First-principles data

Calculations on the Th3P4-type S₄Sm₃ (2 1 1) surface with r²SCAN yield a surface energy σ of 0.7 J/m2.